Calculated properties

FeCoB₂ (iron cobalt boride) [I4̄m2] (-2.25% biaxial strain in the (001) plane) was studied in MACE-MPA-0 (machine-learned potential), where its volume equals 7.6 Å³/atom.